Crystal & Symmetry & Theory & Energy of mixing from PdN2 and PdAs2 in the Pa-3 structure [meV/atom] \\
\hline
Pd$_4$AsN$_7$ & R3 & GGA-PBEsol & 155.0 \\